First-principles data

| Crystal | Symmetry | System | Theory | Remark | Result |
|---|---|---|---|---|---|
| (111) surface of germanium with every outermost atom terminated by a single hydrogen atom | - | etch step (*Ge)GeHF2 + HCl(g) → *GeH + GeHClF2(g) (HCl breaking the last Ge-Ge back bond), simulation box with 1.25 nm² in-plane area | transition-state theory on rev-vdW-DF2//r2SCAN+rVV10 | r2SCAN+rVV10 missed its lab check on barriers | log10(r/s⁻¹) for barrier crossing per vacant site from the gas at 1 Torr and 25 °C -17.4; log10(r/s⁻¹) for barrier crossing per vacant site from the gas at 1 Torr and 250 °C -8.6; log10(r/s⁻¹) for barrier crossing per vacant site from the gas at 1 Torr and 600 °C -3.8; log₁₀ of the surface reaction rate constant k (s⁻¹) from the adsorbed state at 25 °C -12.1; log₁₀ of the surface reaction rate constant k (s⁻¹) from the adsorbed state at 250 °C -1.8; log₁₀ of the surface reaction rate constant k (s⁻¹) from the adsorbed state at 600 °C 3.7 |
| 18.6 H/nm² adsorbed on the initially bare 4H-SiC (11$\bar{2}$0) surface | - | periodic surface cell, 1.07 nm² in area | r2SCAN+rVV10 | a rebuilt layer, which a real surface needn't reach | mean Bader charge on the unmodified surface, lifted Si bonded to 3 added H 2.74 e; Bader charge after modification (mean), lifted surface Si bonded to 3 added H 1.93 e |
| amorphous In-Ga-Zn oxide (In:Ga:Zn = 2:1:3) | - | O atom (neighbours Zn at 2.06 Å (which has 4 O), In at 2.20 Å (5 O), In at 2.24 Å (5 O), In at 2.53 Å (6 O), In at 2.54 Å (6 O); 2.89 Å from the defect) at an O vacancy with one H 2.1 Å away (charge 0; as H on metal; the missing O was bonded to 2 In, 1 Ga and 1 Zn; the metals nearest to the vacant site are In at 1.7 Å, In at 1.8 Å, Ga at 2.5 Å, Zn at 2.6 Å and Zn at 3.2 Å) | r2SCAN | not checked against measurements; a learned potential made the glass; this form is never the stable one in HSE06 | ¹⁷O Fermi contact term -29.9 MHz; smallest-magnitude ¹⁷O A-tensor principal component -19.7 MHz; principal value of A(¹⁷O) with the second-largest magnitude -19.8 MHz; ¹⁷O hyperfine coupling A$_{zz}$ (largest-magnitude principal value) -50.0 MHz |
| In-Ga-Zn oxide (amorphous, 5:1:6 metal atomic ratio) | - | O atom (neighbours Zn at 2.00 Å (which has 4 O), In at 2.11 Å (5 O), In at 2.17 Å (5 O), In at 2.26 Å (4 O); 2.55 Å from the defect) at an O vacancy with one H 2.4 Å away (charge 0; as H on metal; the missing O was bonded to 2 In and 2 Zn; the metals nearest to the vacant site are In at 1.8 Å, In at 2.0 Å, In at 2.5 Å, Zn at 2.5 Å and Zn at 2.8 Å) | HSE06 on r2SCAN geometries | a learned potential made the glass; it may ionize in a larger cell; this form is never the stable one in HSE06 | s-orbital spin population in the atom's PAW sphere 0.005 electrons; p-orbital spin population in the atom's PAW sphere 0.042 electrons |
| V_Ge near the Al$_{2}$O$_{3}$/Ge(001) interface | - | interface 1: upper (001) face of Ge next to Al$_{2}$O$_{3}$, distance into Ge: 3.3 Å, site coordination: 4 Ge | TASK | one site in one model; not converged with the cell's size; the same calculation in HSE06 missed its lab check | spacing of the (q/q−1) and (q+1/q) charge transition levels, U_eff = ε(q/q−1) − ε(q+1/q), at q = -3 0.31 eV |
| 2H-AlN | - | complex formed by Al-site Ca and the H interstitial, charge 0, Cs symmetry, local vibrational mode: the 3rd highest of 3, a bend or wag of H across its bond to N | r2SCAN | - | ν$_{harm}$ 1005 cm^-1 |
| (2×1) phase of Cl-covered Si(001) | - | reaction SiH4(g) + Cl* → SiH3* + HCl(g) (exchange with a surface group; the two bonds swap partners) at a surface Ge atom next to Si, slab model with a 2.36 nm² lateral cell | rev-vdW-DF2//r2SCAN+rVV10 | not checked against measurements; a higher saddle may lie on the way; other bonds change too; the saddle covers only a later part of the step; the saddle covers only part of the step | barrier for the back reaction of the adsorbed products 1.00 eV |
| the reaction Al(acac)Cl* → AlCl* + acac* on Al/Cu-terminated θ-CuAl2(101) | - | acac: acetylacetonate | rev-vdW-DF2 | DFT didn't follow the whole path | d$_{TS}$(Al-O), breaking bond 2.42 Å; transition-state imaginary-mode wavenumber with immobile slab atoms, sign dropped 95 cm^-1; net adsorbate charge at the transition state from Bader analysis -0.77 e; ZPE correction to the forward barrier -0.04 eV |
| Br-covered Rh(100) at a coverage of 13.9 Br atoms/nm², starting from the clean surface | - | periodic surface cell, 1.15 nm² in area | r2SCAN+rVV10 | a rebuilt layer, which a real surface needn't reach; from a provisional projection; its electronic state is in doubt | back-bond strength as mean ICOHP before modification, Rh–Rh bonds that stay intact at surface Rh bonding to 2 added Br -1.31 eV; final-state average ICOHP of the unbroken back bonds to Rh of surface Rh atoms having 2 added Br neighbours -1.30 eV |
| an extra Ge atom in porous organosilicate glass (SiCOH) with two methyl groups to three Si | - | Fermi level at mid-gap | PBEsol on r2SCAN geometries | not checked against measurements; the glass is a bond-switching model; no lower charge was tried | energetically favored charge state 0.00 e |
| hexagonal La2O3 | P-3m1 | C on La's site, net spin 1 μB at charge -2 and 2 μB at charge -3, in a metastable form at charge -3 | r2SCAN | it has rearranged away from the named sites; one charge is never the lowest (negative U); the same atoms are lower as another defect; such energies were too low in their lab check | vertical optical ionization energy, electron to the conduction band, initial charge state -3 0.98 eV |
| scission of Zr(CH$_{3}$)F$_{3}$* into ZrF$_{3}$* and CH$_{3}$* on Al-terminated ZrAl$_{3}$ (110) in the D0₂₃ (ZrAl3-type) structure | - | - | rev-vdW-DF2 | - | d$_{TS}$(Zr-C), breaking bond 3.73 Å; transition-state imaginary-mode wavenumber with immobile slab atoms, sign dropped 24 cm^-1; net adsorbate charge at the transition state from Bader analysis -0.87 e; ZPE correction to the forward barrier 0.01 eV |